Calculated properties

Crystal, System, Functional, Remark, Result
the reaction CHC(C)OH* → CHC(C)O* + H* on Cu(111), -, harmonic transition-state theory on rev-vdW-DF2, this method missed its lab check on barriers, "log10 kf(200 °C) in s⁻¹ -2.2; log10 kf(300 °C) in s⁻¹ 0.6; log10 kf(400 °C) in s⁻¹ 2.5; log10 of the site-normalized backward rate constant in s⁻¹ at unit coverages, 300 °C 5.5"
gas-phase dissociative electron attachment e⁻ + SiEt(OMe) → SiEt⁻ + OCH3, -, B2GP-PLYP-D3(BJ)//ωB97X-D3(BJ), not checked against measurements, thermodynamic threshold energy at 0 K 3.87 eV
ferroelectric orthorhombic HfO2, "vacant oxygen site neighboring a vacant oxygen site, charge +1, spin 1/2, on the O site with 3 Hf at a mean 2.10 Å and the O site with 4 Hf at a mean 2.18 Å, about C1 symmetry, nucleus: Hf with 6 O at 2.04 to 2.22 Å, 6.5 Å from the atom with the most spin", DD-PBE0 on HSE06 geometries, the electron may be partly the host's own, net spin within the atom's Voronoi cell 0.094 electrons
180°-twisted heterobilayer of SnSe2 atop ZrSe2 with the stacking sequence AbC BaC, "stacking listed bottom to top, anions in uppercase, layers strained to a common in-plane lattice constant", optB86b-vdW, not checked against measurements, "out-of-plane potential difference (top minus bottom, in vacuum) -56.7 mV; rigid-layer shear mode frequency 11.8 cm-1; interlayer breathing mode frequency in the rigid-layer approximation 28.9 cm-1"